Simulation summary

1. Ni2CuIn3 (Cmmm): DFT (r2SCAN) electron-phonon coupling constant λ 0.194, 300 K electron mean free path 17.40 nm